DFT results

We ran LDA on orthorhombic CaMgAsI (Pmm2) and found that its E_f is -1.06 eV per atom.
When trigonal tin germanide (SnGe) (P3m1) is calculated with PBE, the lattice parameter a is 4.391 angstrom, the cell length c is 10.81 angstrom, the density is 5.279 g cm⁻³, the mean nearest-neighbor separation is 2.635 angstrom and the shortest Sn nearest-neighbor distance is 2.684 angstrom.